Simulation summary

At the HSE06 level, ScCuCoGa (F4̄3m, no. 216) (remark: doubtful: a missing or small moment may come from starting with too little spin, or none; without LO-TO splitting) shows a highest optical phonon frequency at Γ of 275 cm-1.

According to LDA, CaSn₂ (P3̄m1, no. 164) (remark: without LO-TO splitting) has a highest optical phonon frequency at Γ of 162 cm-1.

At the r2SCAN level, LuSb2O4Cl (P4/mmm) (+1.6% biaxial strain in the (100) plane) (remark: without LO-TO splitting) shows a highest optical phonon frequency at Γ of 570 cm-1.

At the PBEsol level, HfIr₃ (Pm3̄m, no. 221) (shear strain of +2.25% between the [001] and [110] directions) (remark: without LO-TO splitting) shows a highest optical phonon frequency at Γ of 182 cm-1.

According to PBEsol, In₂Ga₂AlAs₅ (I4̄m2, no. 119) (under biaxial strain of -1.6% in the (001) plane) (remark: without LO-TO splitting) has a highest optical phonon frequency at Γ of 369 cm-1.

At the PBEsol level, Lu₂Co₂Al (Immm, no. 71) (remark: without LO-TO splitting) shows a highest optical phonon frequency at Γ of 332 cm-1.

At the r2SCAN level, SrCa2Se3 (P-3m1) (remark: without LO-TO splitting) shows a highest optical phonon frequency at Γ of 253 cm-1.

At the PET-MAD-S 1.6 (machine-learned potential) level, ZrAuAl (F-43m) (remark: without LO-TO splitting) shows a highest optical phonon frequency at Γ of 243 cm-1.

At the PBEsol level, HfAu4 (I4/m) (-0.5% uniaxial strain along [001]) (remark: without LO-TO splitting) shows a highest optical phonon frequency at Γ of 142 cm-1.

At the SevenNet-0 (machine-learned potential) level, Zr4Ag3In (P4/mmm) (remark: without LO-TO splitting) shows a highest optical phonon frequency at Γ of 162 cm-1.

At the PBEsol level, LiYOSe (R3m, no. 160) (remark: without LO-TO splitting) shows a highest optical phonon frequency at Γ of 381 cm-1.

At the GAM level, VRh₂Ni (P4/mmm, no. 123) (remark: without LO-TO splitting) shows a highest optical phonon frequency at Γ of 267 cm-1.

At the r2SCAN level, Fe₃Cu₄Ga (P4/mmm, no. 123) (remark: without LO-TO splitting) shows a highest optical phonon frequency at Γ of 267 cm-1.

At the PBEsol level, Nb₃C₂ (C2/m, no. 12) (remark: without LO-TO splitting) shows a highest optical phonon frequency at Γ of 706 cm-1.

According to r2SCAN, Ag₃BiSe₄ (I4̄2m, no. 121) (remark: without LO-TO splitting) has a highest optical phonon frequency at Γ of 169 cm-1.

At the HSE06 level, LuRhH₆ (R3̄m, no. 166) (remark: without LO-TO splitting) shows a highest optical phonon frequency at Γ of 2104 cm-1.

At the BEEF-vdW level, Hf₆MoWCo₄ (I4/mmm, no. 139) (remark: without LO-TO splitting) shows a highest optical phonon frequency at Γ of 200 cm-1.

At the PBEsol level, Ba₂AuBi (Fm3̄m, no. 225) (remark: without LO-TO splitting) shows a highest optical phonon frequency at Γ of 86 cm-1.

According to r2SCAN+D3(BJ), Hf2TiSSe5 (P3m1) (remark: without LO-TO splitting) has a highest optical phonon frequency at Γ of 317 cm-1.

According to PBEsol, TaRhZn2 (P4mm) (remark: without LO-TO splitting) has a highest optical phonon frequency at Γ of 201 cm-1.

According to r2SCAN, Ti3Ru (Immm) (-2% biaxial strain in the (001) plane) (remark: without LO-TO splitting) has a highest optical phonon frequency at Γ of 303 cm-1.

At the PBEsol level, In₃IrAu₂ (P4/mmm, no. 123) (at the lattice parameters of Mg₃IrAu₂) (remark: without LO-TO splitting) shows a highest optical phonon frequency at Γ of 197 cm-1.

At the PET-MAD-S 1.6+D3(BJ) (machine-learned potential) level, SrPdF₆ (R3̄m, no. 166) (remark: without LO-TO splitting) shows a highest optical phonon frequency at Γ of 584 cm-1.

According to HSE06, YScCu₂ (P4/mmm, no. 123) (remark: without LO-TO splitting) has a highest optical phonon frequency at Γ of 208 cm-1.